- Cd3Ga2Ge3C2 in No. 187, at 3 gigapascals: DFT (PBEsol) density of states within about 0.2 eV of the Fermi level 0.446 states/eV per atom